Computed values

With LAK, we obtain for an O vacancy in a stack of amorphous HfO2 between TiN(111) electrodes with 5.2 more O per nm² (5.5 Å from the electrode's outer plane at interface 1, in the amorphous HfO2, at a site bonded to 4 Hf, 8.6×10¹³ per cm²) (remark: one site in one model; includes a wider rearrangement of the stack; not checked against measurements) a formation energy at the electrode's Fermi level (against O2 molecules) of 5.28 eV, a scavenging energy to move this site's O into the electrode (negative if favourable) (between the electrode's inner atoms) of 6.66 eV, a scavenging energy to move this site's O into the electrode (negative if favourable) (in a vacancy of N that the electrode already has) of 0.49 eV and an energy to move this site's O to the nearer interface (negative if favourable) of -0.65 eV.
Calculations on a Si dangling bond (backed by one Ge, one O and one Si) with added Cl near the interface of HfO2/SiO2 on Si0.75Ge0.25(001) strained to Si (0.6 Å into the Si0.75Ge0.25 from interface 1, the upper (001) face of Si0.75Ge0.25 against SiO2) with HSE06 hybrid DFT (remark: one site in one model; the site was built around H, so may be tight; a lower structure may be missing; not checked against measurements) yield a binding energy (positive if bound) relative to a free Cl atom (charge 0 before and after) of 3.77 eV, a binding energy (positive if bound) relative to a free Cl atom (Fermi level at the VBM of Si0.75Ge0.25) of 3.50 eV, a binding energy (positive if bound) relative to a free Cl atom (Fermi level at mid-gap of Si0.75Ge0.25) of 3.77 eV and a binding energy (positive if bound) relative to a free Cl atom (Fermi level at the CBM of Si0.75Ge0.25) of 3.77 eV.